DFT results

Crystal  Case  Method  Remark  Result
short-circuited TiN(111)/Hf0.5Zr0.5O2(001)/TiN(111) capacitor with a polar Pca2_1 film and N-terminated electrodes  10 cation planes thick, ordered alloy, rock-salt TiN strained to fit the film, abrupt single-domain model, polarization counted from cubic fluorite, at the interface that the polarization points away from  r2SCAN+rVV10  not checked against measurements; an electrode reconstructed  interlayer spacing between the last cation layer of the film and the first electrode layer 3.65 Å; electrode rumpling (first atomic layer) 0.26 Å; σ_Bader (electrode half next to the interface) 2.60 e/nm²; mean O Bader charge (outermost O sites of the film) -1.28 e; signed distance from the film's outermost cation plane to its outermost oxygen atom (outward positive) 1.36 Å
fluorinated (-111) facet of m-HfO2 carrying 18.3 F per nm²  one impact of a neutral 25 eV He atom, incident at 0° to the surface normal, trajectory 1.14 Å from F (height 1.0 Å above the top) and 1.30 Å from Hf (depth 0.5 Å below the top), 0 K slab, snapshot at peak projectile force  r2SCAN molecular dynamics  one trajectory, not a mean  force F exerted on the projectile 27.3 eV/Å; projectile–Hf nearest-neighbor distance 1.28 Å
amorphous In-Ga-Zn oxide (In:Ga:Zn = 1:4:1)  O atom (bonded to 1 In and 2 Ga; 3.12 Å from the defect) at an O vacancy (charge 0; the missing O was bonded to 2 Ga; nearest metals Ga at 1.7 Å, Ga at 1.7 Å, Zn at 2.7 Å, Ga at 2.9 Å and Zn at 3.1 Å)  LAK on r2SCAN geometries  such values missed their lab check; a learned potential made the glass  ¹⁷O quadrupolar coupling constant C_Q 5.09 MHz
the reaction Ru(CH2CHCHCH2)(PhEt)* → Ru(CH2CHCHCH2)* + PhEt* on Ru(0001) precovered with 7.5 CO per nm²  1.59 nm² cell, PhEt: ethylbenzene  r2SCAN+rVV10//rev-vdW-DF2  the same calculation in rev-vdW-DF2 missed its lab check on clean surfaces' barriers  ETS relative to the gas-phase reactant -2.20 eV; ΔΔE_TS (covered − clean, each vs. gas phase) 1.61 eV
(OH + H)/Si0.5Ge0.5(100) (Si–OH and Ge–H on each dimer, alternate sides of the row)  W atom (in F5W; bonded to 5 F, and to O of the surface) of the adsorbed product of the step O-H* + WF6 → O-WF5* + HF, surface coverage 0.82 nm⁻²  r2SCAN+rVV10  one random arrangement of the alloy; the product may have lower forms  shortest W-F bond distance 1.84 Å; longest W–F bond length 1.89 Å; interatomic distance of the W-O bond (adsorbate to substrate) 1.82 Å; perpendicular height above the outermost heavy atom of the adsorbate-free substrate 1.2 Å
non-crystalline In-Ga oxide of metal composition In:Ga = 2:1  O atom (bonded to 1 In and 2 Ga; 2.87 Å from the defect) at an O vacancy holding two H (charge +2; as one H on metal and a hydroxyl; the missing O was bonded to 2 In and 2 Ga; nearest metals Ga at 1.9 Å, In at 2.2 Å, In at 2.3 Å, Ga at 3.3 Å and Ga at 3.5 Å)  LAK on r2SCAN geometries  such values missed their lab check; a learned potential made the glass  ¹⁷O quadrupolar coupling constant C_Q 4.87 MHz
initially bare Cu(111), then modified (added H: 9.1 per nm²)  recoil ejection of CuH from the surface, kick along the outward normal to the group CuH as a whole with ligands that it shared with its neighbours, which has 9 Cu-Cu, 1 Cu-H and 2 H-Cu bonds to the surface and whose Cu lies 0.93 Å below the highest atom, 0.66 nm² cell at 0 K  r2SCAN molecular dynamics  not checked against measurements  estimated asymptotic outward kinetic energy of Cu for an initial recoil energy of 5.359 eV 0.03 eV; estimated asymptotic outward kinetic energy of CuH for an initial recoil energy of 5.725 eV 0.69 eV; estimated asymptotic outward kinetic energy of CuH for an initial recoil energy of 7.313 eV 1.97 eV
amorphous In-Zn oxide (In:Zn = 1:2)  O atom (bonded to 1 In and 3 Zn; 3.59 Å from the defect) at an O vacancy holding one H (charge -1; as H on metal; the missing O was bonded to 4 Zn; nearest metals Zn at 1.7 Å, Zn at 1.7 Å, Zn at 1.9 Å, Zn at 2.3 Å and Zn at 3.2 Å)  LAK on r2SCAN geometries  such values missed their lab check; a learned potential made the glass; it may ionize in a larger cell; metals trap two of the electrons, and in HSE06 such forms are almost never as stable as charge +1  ¹⁷O quadrupolar coupling constant C_Q 3.07 MHz